DFT results

cubic cobalt disilicide (CoSi₂) (Fm3̄m), 0.2 at.% excess Co; PBEsol + dilute-defect thermodynamics (remark: the same calculation in r2SCAN missed its lab check on diffusion in compounds; a lower path may exist); apparent diffusion activation energy at 300 °C, Co antisite–vacancy complex mechanism, formation plus migration 5.57 eV